Within DFT (r2SCAN), the (111) surface of BaSrMg₂ (space group Fm3̄m) (half a layer of Sr termination above Mg) is found to have an average surface stress (f_xx + f_yy)/2 (positive in tension) of 0.1 N/m.
The (001) surface of orthorhombic ruthenium diboride (Ru termination above 2 B) was studied in DFT (r2SCAN), where its average surface stress (f_xx + f_yy)/2 (positive in tension) equals 1.8 N/m.
Within DFT (r2SCAN), the (010) surface of Y2As4O9 (space group P-1) (ending in YO over AsO) is found to have an average surface stress (f_xx + f_yy)/2 (positive in tension) of 1.0 N/m.
The (101̄0) surface of RbYTe₂ (space group P6₃/mmc) (Rb (out of RbTe₂) termination above 2 Te (out of RbTe₂) and 2 Y) was studied in r²SCAN+rVV10, where its average surface stress (f_xx + f_yy)/2 (positive in tension) equals 0.3 N/m.
The (001) surface of Sc₂Te₃ (scandium(III) telluride) (space group P2₁/m) (Te termination above Sc) was studied in r²SCAN+rVV10, where its average surface stress (f_xx + f_yy)/2 (positive in tension) equals 0.2 N/m.
The (010) surface of Rb₂SiAs₂ (space group Ibam) (Rb termination above As) was studied in r²SCAN+rVV10, where its average surface stress (f_xx + f_yy)/2 (positive in tension) equals 0.2 N/m.
The (310) surface of PdSe2O5 (space group C2/c) (ending in Se (out of SeO2) over 2 O, O, 2 O (out of SeO2) and Pd2Se2) was studied in r²SCAN+rVV10, where its average surface stress (f_xx + f_yy)/2 (positive in tension) equals 0.1 N/m.
The (100) surface of rock-salt indium monotelluride (InTe termination above InTe) was studied in r²SCAN+rVV10, where its average surface stress (f_xx + f_yy)/2 (positive in tension) equals 1.7 N/m.
Within DFT (r2SCAN), the (111) surface of spinel Sn3N4 (space group Fd-3m) (ending in half a plane of Sn over Sn and 3 N) is found to have an average surface stress (f_xx + f_yy)/2 (positive in tension) of -1.4 N/m.
The (0001) surface of Ba4Mn3ScO12 (space group R-3m) (ending in half a plane of Sc over 3 O) was studied in DFT (r2SCAN), where its average surface stress (f_xx + f_yy)/2 (positive in tension) equals -0.4 N/m.
The (110) surface of Zr₃Te (space group I4̄) (Zr termination above Zr and Zr) was studied in DFT (r2SCAN), where its average surface stress (f_xx + f_yy)/2 (positive in tension) equals 0.1 N/m.
Within r²SCAN+rVV10, the (101) surface of MgZnSe₂ (space group I4̄2d) (half a layer of Se termination above Mg) is found to have an average surface stress (f_xx + f_yy)/2 (positive in tension) of 0.3 N/m.
Within DFT (r2SCAN), the (10-12) surface of RuO3 (space group P6322) (ending in 2 O over Ru, 2 O and Ru) is found to have an average surface stress (f_xx + f_yy)/2 (positive in tension) of -2.8 N/m.
The (011) surface of C₈H₆Br₂CdN₄ (space group Cmcm) (2 H termination above 4 H) was studied in r²SCAN+rVV10, where its average surface stress (f_xx + f_yy)/2 (positive in tension) equals 0.2 N/m.
Within DFT (r2SCAN), the (100) surface of KCa(NH₂)₃ (space group P2₁/c) (half a layer of H termination above half a layer of H and N) is found to have an average surface stress (f_xx + f_yy)/2 (positive in tension) of 0.2 N/m.
The (110) surface of MnPd₄ (space group I4/m) (half a layer of Mn termination above Pd) was studied in DFT (r2SCAN), where its average surface stress (f_xx + f_yy)/2 (positive in tension) equals 1.4 N/m.